DFT results

With PBEsol, we obtain for the band of the twist of CH2 bonded to C and O (one mode per cell) at the reacting site after the step O-H* + SiMe3(OEt) → O-SiMe2(OEt)* + CH4 on amorphous SiO2 slab bearing 4.1 OH per square nanometer of surface (1.5 nm² cell) (remark: not checked against measurements; one small patch, and a learned potential made the glass; the product may have lower forms) an I_IR per cell (E ⊥ surface) of 15 km/mol.